Within vdW-DF-cx, PtNi3Ge4 (space group Pm) (+3% biaxial strain in the (001) plane) (remark: doubtful: it includes the strain energy of another functional's geometry) is found to have an E_strained − E_unstrained of 21.01 meV atom⁻¹.